[DFT (PBEsol)] Al4B3As7 (R3m): average electron effective mass = 0.12 m0